First-principles data

- glassy O-Hf-Si (16.7 at.% Hf and 16.7 at.% Si, balance O), Sb incorporated on the Si site, avg. over sites: HSE (remark: this method missed its lab check; a learned potential made the glass) vertical transition level (-1 → 0) relative to the valence band maximum 0.75 eV, vertical defect level below Ec, charge state -1 to 0 5.19 eV
- glassy Zr0.36Ta0.3Ge0.22Te0.12O2.15: r2SCAN+rVV10 (remark: a learned potential made the glass; this method failed its lab check; its conductivities tend to be low) Allen-Feldman thermal conductivity at 300 K 0.707 W m-1 K-1, thermal diffusivity at 300 K 0.316 mm²/s
- glassy Hf0.59La0.41O1.79: r2SCAN+rVV10 (remark: a learned potential made the glass) mass density (ρ) 8.03 g/cm3
- glassy silicon zirconium oxynitride (Si0.84Zr0.16O0.301N1.133): r2SCAN+rVV10 (remark: a learned potential made the glass; this method failed its lab check; its conductivities tend to be low) thermal conductivity at 600 K from Allen-Feldman theory 1.37 W m-1 K-1
- glassy Te0.6As0.35Se0.05: r2SCAN with HSE06's shift (remark: a learned potential made the glass) index of refraction at 1550 nm 4.391
- melt-quenched amorphous Fe0.72P0.12B0.11W0.05: r²SCAN (remark: a learned potential made the glass) mass density (ρ) 7.94 g/cm3
- amorphous Nb35Ta24Ti16Te25 oxide: r2SCAN+rVV10 (remark: a learned potential made the glass) mass density (ρ) 5.389 g/cm3, modulus of elasticity 75.196 GPa, mean cation coordination number 5.208, bond length (mean) 1.952 angstrom, formation energy -2.558 eV per atom
- amorphous Ge41Se59: r2SCAN with HSE06's shift (remark: a learned potential made the glass) index of refraction at 1550 nm 2.873
- glassy Al0.29Hf0.28Y0.22Zr0.21O1.75: r2SCAN+rVV10 (remark: a learned potential made the glass; this method failed its lab check; its conductivities tend to be low) thermal conductivity at 600 K from Allen-Feldman theory 1.08 W m-1 K-1
- glassy Se0.54Te0.25Si0.15Ge0.06: r²SCAN (remark: a learned potential made the glass) static dielectric constant 9.546
- amorphous Zr68P19Si8Pt5: r²SCAN (remark: a learned potential made the glass; this method failed its lab check) total thermal conductivity κ_tot at T = 300 K 4.17 W m-1 K-1, charge-carrier thermal conductivity at 300 K 3.69 W m-1 K-1, vibrational contribution to the thermal conductivity at 300 K 0.48 W m-1 K-1
- glassy hafnium aluminum silicon oxynitride (Hf0.5Al0.39Si0.11O1.475N0.22): r2SCAN+rVV10 (remark: a learned potential made the glass) Cahill–Pohl κ_min at 300 K 1.1 W m-1 K-1, high-temperature limit of the Cahill-Pohl minimum thermal conductivity 1.3 W m-1 K-1, longitudinal sound velocity 5.69 km/s, transverse sound velocity 3.01 km/s
- SiO2-La2O3 glass (molar ratio 95.3:4.7): r2SCAN+rVV10 (remark: a learned potential made the glass; the cells have voids) electronic dielectric constant 2.36, static dielectric constant 5.30
- SiO2-ZrO2-Al2O3 glass (molar ratio 70.3:21.6:8.1): r²SCAN (remark: a learned potential made the glass) static dielectric constant 6.000
- glassy Si0.44S0.34Ge0.22: r2SCAN+rVV10 (remark: a learned potential made the glass) harmonic lattice specific heat CV at 100 K 0.276 kJ/(kg K), harmonic lattice specific heat CV at 150 K 0.385 kJ/(kg K), harmonic lattice specific heat CV at 200 K 0.459 kJ/(kg K), harmonic lattice specific heat CV at 250 K 0.507 kJ/(kg K), harmonic lattice specific heat CV at 300 K 0.540 kJ/(kg K), harmonic lattice specific heat CV at 400 K 0.577 kJ/(kg K)
- glassy Hf0.77Si0.09Zr0.09Ta0.05O2.02: r2SCAN+rVV10 (remark: a learned potential made the glass) mass density (ρ) 8.651 g/cm3, modulus of elasticity 142.912 GPa, mean cation coordination number 6.299, bond length (mean) 2.082 angstrom, formation energy -3.612 eV per atom